Computed values

Task: estimate the r2SCAN+rVV10 result for the reaction O(g) → O(surface) on H-passivated Ge(100)-(2×1), one H per dimer atom, with 12.5 O per nm² adsorbed (1.28 nm² slab cell) (remark: this method missed its lab check on metals; a rebuilt layer, which a real surface needn't reach).
Answer: cumulative average reaction energy up to this coverage, starting from zero -5.57 eV

Task: estimate the rev-vdW-DF2 + harmonic transition-state theory result for outward diffusion of Cl at the Ti(0001) surface (1.9 Cl atoms/nm², from its most stable site up to 2.15 Å deep to that on the surface) (remark: not checked against measurements; magnetic, but relaxed without spin).
Answer: lg(k/s⁻¹) at 200 °C 11.5, lg(k/s⁻¹) at 300 °C 11.8 and lg(k/s⁻¹) at 400 °C 12.0

Task: estimate the r2SCAN molecular dynamics result for one impact of a neutral 35 eV Ar atom on bare monoclinic HfO2(-111) (incident along the normal, aimed at a point 0.1 Å from the highest Hf atom, on a line that passes 1.69 Å from O at the top and 0.10 Å from Hf 0.9 Å below the top, slab at 0 K) (remark: not checked against measurements; the total energy wasn't well conserved; one trajectory, not a mean).
Answer: Ar kinetic energy after reflection 15.52 eV and fraction of incident energy retained by the reflected Ar 44.3 %

Q: What does harmonic transition-state theory on r2SCAN+rVV10//rev-vdW-DF2 give for the reaction SiH2Cl2* → SiH2Cl* + Cl* on Co/Si-terminated CoSi(100) precovered with 3.4 CO per nm² (1.17 nm² cell) (remark: the same calculation in rev-vdW-DF2 missed its lab check on clean surfaces' barriers; the barrier may be too high, as the path starts above the reactants' lowest state; the slab's lower magnetic state isn't used)?
A: The log10(kf/s⁻¹) at 200 °C is 6.1, the log10(kf/s⁻¹) at 300 °C is 7.3, the log10(kf/s⁻¹) at 400 °C is 8.1, the log10 of the reverse rate constant in s⁻¹ at 300 °C, per site at unit coverages is 4.1 and the decadic logarithm of the reactive sticking coefficient at 300 °C in the absence of blocking by the layer is 0.0.